H interstitial in amorphous InGaZnO₄ (cooling rate 270 K/ps), realization no. 5 of the 168-atom cell; r2SCAN + transition-state theory (remark: a learned potential made the glass; the activation energy is too high, to judge by measurements); log10 of the defect diffusion coefficient in cm²/s at 100 °C, with the Fermi level at the CBM and trapping at charge -1: -15.1; log10 of the defect diffusion coefficient in cm²/s at 200 °C, with the Fermi level at the CBM and trapping at charge -1: -12.3; log10 of the defect diffusion coefficient in cm²/s at 300 °C, with the Fermi level at the CBM and trapping at charge -1: -10.5; log10 of the defect diffusion coefficient in cm²/s at 400 °C, with the Fermi level at the CBM and trapping at charge -1: -9.3